DFT results

## orthorhombic Ra2PbF6 in No. 71
r2SCAN results
cell volume per atom: 20.2 Å³/atom